We ran HSE on a N substitutional on O paired with a Si substitutional on Zr in baddeleyite (ZrO2) (charge 0, spin 1/2, on the O site with 4 Zr at a mean 2.21 Å, about C1 symmetry, nucleus: N with 1 Si at 1.77 Å and 3 Zr at 2.42 to 2.86 Å, part of the defect and with the most spin) (remark: this charge is never the stable one) and found that its ¹⁴N A-tensor eigenvalue of smallest magnitude is -9.97 MHz, its ¹⁴N HFC principal value Aii (second largest in magnitude) is -11.3 MHz, its ¹⁴N hyperfine A-tensor eigenvalue with the largest absolute value is 97.4 MHz and its core polarisation term of the ¹⁴N isotropic HFCC is -36.8 MHz.

When inward diffusion of N into Si-terminated hexagonal MoSi2(10-11) (the most weakly bound atom of an adsorbed layer of 5.6 N atoms/nm² (4 per cell), with the others left on the surface, from its most stable site on the surface to that up to 2.15 Å deep) is calculated with r2SCAN+rVV10 on rescaled rev-vdW-DF2 geometries (remark: not checked against measurements; the layer reconstructs the surface, and other reconstructions may be lower; metastable, as a structure with another adatom moved lies lower; a whole plane shifted sideways, so it may depend on the slab's size; a lower route may have been missed; the saddle leads to a state with another adatom moved), the ZPE-uncorrected overall barrier is 1.35 eV.

When the aq. reaction forming Si(OH)4 plus ZrF3(OH) from H2O plus ZrF3(OSi(OH)3) (undissociated molecules at 1 mol/L in pure water, no explicit solvent) is calculated with DLPNO-CCSD(T)/CBS//B3LYP-D4 plus ωB97M-V/SMD solvation (remark: checked against only a few measurements), the free energy of reaction ΔGr (T = 25 °C) is 6.6 kJ mol⁻¹.

We ran rev-vdW-DF2 on CH3 on the TMM-covered Ru(10-15) surface (2.2 TMM nm⁻²) (1.35 nm² cell, tmm: trimethylenemethane) (remark: the layer rearranges into a lower form than its reference; the layer has a lower arrangement that the search missed; the search may have missed a lower arrangement of the layer) and found that its closest C(ads)–Ru(surf) contact is 2.16 Å, its closest H(ads)–Ru(surf) contact is 2.01 Å and its longest C-H bond length in the adsorbate is 1.14 Å.

We ran r²SCAN on CdTe (space group F-43m) (in shear on (001) along [100], other stresses relaxed) and found that its length of the most stretched Cd–Te bond at 0% shear strain is 2.838 Å, its length of the most stretched Cd–Te bond at 1.4% shear strain is 2.840 Å, its length of the most stretched Cd–Te bond at 3.5% shear strain is 2.845 Å, its length of the most stretched Cd–Te bond at 7% shear strain is 2.854 Å, its length of the most stretched Cd–Te bond at 10.5% shear strain is 2.864 Å and its length of the most stretched Cd–Te bond at 14% shear strain is 2.876 Å.

When the band of the Ge-H stretch of GeH bonded to three Ge (5 modes per cell) at the reacting site before the step Ge-H* + SiMe3(NMe2) → Ge-SiMe3* + HNMe2 on H-terminated Ge(111) (one H per surface Ge atom) (1.2 nm² cell) is calculated with r2SCAN+rVV10 (remark: not checked against measurements), the IR intensity per cell with the field normal to the surface is 130 km/mol.

We ran TASK on r2SCAN geometries on GaP (F-43m) with Zn replacing 3.12% of the Ga atoms (7.7×10²⁰ cm⁻³) (periodic array of neutral dopants, at the undoped r2SCAN lattice, no spin-orbit coupling) (remark: not checked against measurements) and found that its number of free holes per dopant atom is 1.

When a S substitutional on N paired with a Sc substitutional on Al in 2H-AlN (charge 0, spin 1/2, about Cs symmetry, nucleus: Al with 3 N at 1.85 to 1.87 Å and 1 S at 2.19 Å, 3.71 Å from the atom with the most spin, mean of 2 alike) is calculated with r2SCAN on HSE06 geometries (remark: rough, as it's sensitive to the k-mesh; the isotropic part lacks core polarization), the ²⁷Al Fermi contact coupling A_iso is 9.82 MHz and the axial part b of the aluminum-27 hyperfine interaction (A∥ = A_iso + 2b) is 1.25 MHz.

We ran harmonic transition-state theory on optB88-vdW//rev-vdW-DF2 on CH2CHCH(CH2)O* → CH2CHCHCH2* + O* on Ir(100) (remark: the same calculation in rev-vdW-DF2 missed its lab check on barriers) and found that its log10 of the rate constant of the forward reaction in s⁻¹ at 200 °C is 7.4, its log10 of the rate constant of the forward reaction in s⁻¹ at 300 °C is 8.5, its log10 of the rate constant of the forward reaction in s⁻¹ at 400 °C is 9.3 and its log₁₀(k_−1/s⁻¹), reverse step, per site with θ = 1 for each reacting adsorbate, T = 300 °C is 1.8.

When Ti substitution for Ru at the coincidence-lattice interface between RuAl(110) and O-terminated α-quartz SiO2(0001) (one solute atom per 1.26 nm², matched at 10:6 surface cells, rotated by 0°, SiO2 strained by 1.1% and -1%) is calculated with GGA-PBEsol (remark: the same calculation in r2SCAN missed its lab check; an idealized interface, with no sites tried inside the SiO2; the partner has distorted; the interface was relaxed in a higher electronic state; the conductor would break within itself first; the fracture surfaces are metastable; the bare oxygen-rich face may have a lower form), the Δ(2γ_int) per solute atom in the Rice-Wang model, solute on the RuAl fracture surface (negative = embrittling) is 0.25 eV.

We ran DD-PBE0 on HSE06 geometries on a Co substitutional on Hf in ordered Hf0.5Zr0.5O2 (space group Pc) (polar orthorhombic phase, Hf and Zr in alternate (001) planes, charge 0, spin 5/2, about C1 symmetry, nucleus: Co with 6 O at 1.96 to 2.09 Å, part of the defect and with the most spin) (remark: a lower, rearranged state exists) and found that its spin density integrated over the atom's Voronoi cell is 3.178 electrons.

We ran r2SCAN+rVV10 on a surface Hf atom (bonded to 3 O and 3 F, and to As of the adsorbate; 2.7 Å below the adsorbate-free surface's top heavy atom) beside intact adsorbed AsH3 on non-crystalline HfO2 carrying 6.7 fluorine atoms per nm² of surface (coverage 0.84 per nm²) (remark: one small patch, and a learned potential made the glass; the surface is metastable, as it has a lower form; a bond of the surface opens) and found that its minimum Hf–O bond length is 1.95 Å, its largest bond length d(Hf–O) is 2.03 Å, its minimum Hf–F bond length is 2.21 Å, its largest bond length d(Hf–F) is 2.26 Å and its r(Hf_surf–As_ads) is 2.92 Å.

When substitutional silicon on an tungsten site in a-W50Si20N30 (mean over sites) is calculated with RPBE on r2SCAN geometries (remark: not checked against measurements; a learned potential made the glass), the site-substitution energy against elemental bulk Si and W is 0.34 eV.

We ran GGA-PBEsol on the band of the symmetric C-H stretch of CH2 bonded to C and Zn (one mode per cell) at the reacting site before the step O-H* + O-ZnEt* → (O)2Zn* + C2H6 (earlier: ZnEt2 binds at O-H and loses Et as C2H6) on amorphous InGaZnO4 with 6.9 OH per nm² (1.2 nm² cell) (remark: not checked against measurements; one small patch, and a learned potential made the glass) and found that its IR intensity per cell with the field normal to the surface is 6.1 km/mol.

We ran HSE on Pt on In's site in zinc-blende InP (space group F-43m) (net spin 3 μB at charge 0 and 2 μB at charge -1) (remark: the spin is unsure; such values missed their lab check) and found that its emission linewidth at 0 K for electron capture by the 0 charge state is 0.11 eV and its photoluminescence linewidth at 0 K for recombination of a valence-band hole with the defect in charge state -1 is 0.14 eV.

When wurtzite GaN co-doped with Li (8.33% of cation sites) and Ti (16.7% of cation sites) (stress-free, one quasi-random Ga36Ti8Li4N48 cell) is calculated with HSE (remark: not checked against measurements), the electromechanical coupling factor kt² is 2.8 %.

We ran PBEsol ΔSCF on r2SCAN+rVV10 geometries on an S atom (bonded to H and C, and to 2 Rh of the surface) of intact adsorbed MeSH on adsorbate-free Rh (111) facet (coverage 1.01 per nm²) (remark: its lab check passed, but had no case like this; at best metastable, as a reacted form is lower) and found that its EB(S 2p3/2) (EF = 0, calibrated to one experimental line) is 164.11 eV.

When a Sb substitutional paired with a Sb substitutional in diamond cubic Si (space group Fd-3m) (net spin 0 μB at charge +2 and 1 μB at charge +1) is calculated with r²SCAN (remark: the pair isn't bound at some charges; depends on the cell's size; such values missed their lab check), the E(q = +2, Req of q = +1) − E(q = +2, Req of q = +2) is 0.01 eV, the mean number of phonons emitted (Huang–Rhys factor) on relaxing in charge state +2 from the charge +1 geometry is 0.36, the effective phonon energy ħΩ in charge state +2, along the +2/+1 configuration coordinate is 27 meV, the E(q = +1, Req of q = +2) − E(q = +1, Req of q = +1) is 0.01 eV, the mean number of phonons emitted (Huang–Rhys factor) on relaxing in charge state +1 from the charge +2 geometry is 0.35 and the effective phonon energy ħΩ in charge state +1, along the +2/+1 configuration coordinate is 25 meV.

When the reaction Co(tmeda)Cl2* → Co(tmeda)Cl* + Cl* on Si-terminated CoSi2(111) precovered with 8.1 H per nm² (1.49 nm² cell, tmeda: tetramethylethylenediamine) is calculated with harmonic transition-state theory on RPBE//rev-vdW-DF2 (remark: an adsorbed state may be short-lived; it may split as it lands; the layer has a lower arrangement that the search missed; the barrier may be far too high, as the path may not begin at the reactant's lowest pose; the barrier may be far too high, as the top wasn't joined to the reactant; no saddle, as the path falls straight to the products; may be too fast, as any rise to the separated fragments isn't counted), the log10 of the rate constant of the forward reaction in s⁻¹ at 200 °C is 8.4, the log10 of the rate constant of the forward reaction in s⁻¹ at 300 °C is 9.0 and the log10 of the rate constant of the forward reaction in s⁻¹ at 400 °C is 9.4.

We ran r²SCAN on an O atom (bonded to 3 Ga; 2.73 Å from the defect) at an O vacancy (charge 0; the missing O was bonded to 3 Ga; nearest metals Ga at 1.4 Å, Ga at 1.7 Å, Ga at 2.0 Å, Ga at 3.3 Å and Ga at 3.7 Å) in a-InGaZnO (In:Ga:Zn = 1:4:1) (remark: such values missed their lab check; a learned potential made the glass; includes a lasting rearrangement of the glass) and found that its ¹⁷O quadrupolar coupling constant C_Q is 7.06 MHz and its quadrupole asymmetry parameter η is 0.24.

We ran r2SCAN+rVV10 on the reaction In-O + NH3 → In-NH2 + H-O of one molecule with one In-O bond in amorphous In2O3 (at one 2.16 Å bond picked as typical, with the attacked In bonded to 6 O, and the leaving O to 4 In at angles of 100°, 110° and 127° to the bond) (remark: barely checked against measurements; a learned potential made the glass; other bonds change too; probably about 0.2 eV too low, to judge by coupled cluster on molecules; the search is unsure in glasses with a metal) and found that its saddle-point energy (isolated molecule + pristine glass taken as zero) is 2.60 eV.

When H_i in a-In-Sn-O (In:Sn = 5:1) (mean over sites) is calculated with HSE06 (relaxed in HSE06) (remark: a learned potential made the glass; not checked against measurements; in r2SCAN it would probably ionise first at most sites; a larger cell would probably lower r2SCAN's barrier at some sites), the smallest activation energy for an elementary H jump between metal cations, charge state -1 is 0.82 eV.

When phosphorus substituting for silicon with added hydrogen close to the interface between Si2N2O and Si(001) (3.5 Å into the Si from interface 1) is calculated with HISS (remark: one site in one model; includes a wider rearrangement of the stack; not checked against measurements), the E_bind of H (isolated-atom reference, positive = stable against loss of the atom), same charge 0 with and without the atom is 3.53 eV.

We ran r2SCAN+rVV10 on wurtzite AlN with Mg on 25% of the cation sites and Hf on 25% of the cation sites, with the dopants filling adjacent basal planes in turn (stress-free, Al24Mg12Hf12N48 cell, single domain) (remark: this method missed its lab check) and found that its piezoelectric charge constant d33 is 10.6 pm/V, its piezoelectric charge constant d31 is -4.5 pm/V, its piezoelectric charge constant d15 is -6.1 pm/V and its film piezoelectric modulus d33,f under substrate clamping, along c is 6.20 pm/V.

We ran r²SCAN on a Pd substitutional on Nb in NbC (space group Fm-3m) (rich limits set by the pure elements or spontaneous vacancies, ignoring other compounds) (remark: not checked against measurements) and found that its solution energy of Pd under Nb-rich conditions, relative to bulk Pd is 3.30 eV and its solution energy of Pd under C-rich conditions, relative to bulk Pd is 3.24 eV.

When a Zn atom (with a share of the trapped electrons; neighbours O at 2.01, 2.05 and 2.08 Å; nearest metal Zn at 2.44 Å; 4.5 Å from the defect) at interstitial H (charge -1; as a hydroxyl; nearest metals Zn at 2.3 Å, Zn at 2.5 Å, Zn at 2.5 Å, Zn at 2.6 Å and Zn at 2.9 Å) in a-InGaZnO (In:Ga:Zn = 1:1:4) is calculated with r²SCAN (remark: such values missed their lab check; a learned potential made the glass; metals trap two of the electrons, and in HSE06 such forms are almost never as stable as charge +1; includes a lasting rearrangement of the glass), the ⁶⁷Zn quadrupolar coupling constant C_Q is 14.7 MHz and the quadrupole asymmetry parameter η is 0.70.

When solid aluminum hexafluoroacetylacetonate, Al(hfac)3 (molecular crystal, space group P21/c, 4 formula units per primitive cell, hypothetical packing copied from the Cr analogue) is calculated with PBE0-D4//rev-vdW-DF2 (remark: the same calculation in rev-vdW-DF2 missed its lab check on differences between like compounds; melting and decomposition are ignored; this method overstates metal-organics' vapor pressures, on average over tenfold; a very soft mode may overstate the entropy and pressure), the common logarithm of the equilibrium vapor pressure in Pa at -25 °C is 1.8.

We ran ωB97X-D3(BJ) on an intermediate in the gas-phase exchange of ligands between ReF6 and AlH3 to give ReHF5 and AlH2F (doublet, with both the old and the new bonds) and found that its Re-F bond length (bond that breaks during the reaction) is 2.15 Å, its MBO(Re–F) for the bond broken during the reaction is 0.37, its Al-H bond length (bond that breaks during the reaction) is 1.82 Å, its MBO(Al–H) for the bond broken during the reaction is 0.24, its rhenium–hydrogen distance for the bond that the reaction forms is 1.71 Å and its Re-H Mayer bond order (bond formed by the reaction) is 0.69.

When a single Y adatom on bare θ-TaN(0001), ending in Ta is calculated with transition-state theory on r2SCAN+rVV10 with rev-vdW-DF2's prefactor (remark: this method missed its lab check on barriers; the program warned about an electronic state; the slab's magnetism may be an artefact; only a scale, as the barrier is under 3 kT), the jump rate per path along the easiest diffusion direction at 250 °C is 1.1e+11 s⁻¹ and the jump rate per path along the easiest diffusion direction at 400 °C is 2e+11 s⁻¹.

When interstitial B near the interface of SiO2 on Si(001) (model 2) (0.6 Å into the Si from interface 1, bonded to 2 O + 1 Si at charge +1, bonded to 2 O + 1 Si at charge -1) is calculated with HSE (remark: one site in one model; shallow levels aren't counted; includes a wider rearrangement of the stack), the stable charge state q for EF = EV (Si) is 1 e and the equilibrium charge state at EF = EC in Si is 0.00 e.

When interstitial H near the interface of GeO2 on Ge(111) (5.8 Å into the amorphous GeO2 from interface 1, bonded to 1 O at charge +1, bonded to 1 O at charge -1, Fermi level at the VBM of Ge, against H2 molecules) is calculated with r²SCAN (remark: one site in one model; includes a wider rearrangement of the stack; its depth differs with its charge; not checked against measurements), the defect formation energy in charge state +1 is 0.13 eV.

We ran r²SCAN on the (111) surface of Ga2O3 (space group C2/m) (β-gallia-type structure, axes b < c < a, β = 104°, 17.9 Å slab, relaxed in the 1×1 cell, cut between atomic planes 1.16 Å apart, with O outermost on both sides, on one of the slab's two faces, for the outermost O atom) (remark: a lower structure may be missing) and found that its outward relaxation from the bulk position (lower of 2 distinct values) is 0.18 Å, its Δz relative to the bulk site, outward positive, highest of 2 distinct values is 0.20 Å, its parallel (in-plane) displacement relative to the bulk-terminated site, smallest of its 2 distinct values is 0.24 Å, its lateral relaxation from the bulk lattice site (higher of 2 distinct values) is 0.33 Å, its QTAIM charge (lower of the 2 different values it takes) is -1.25 e and its net Bader charge, the higher of its 2 different values is -1.24 e.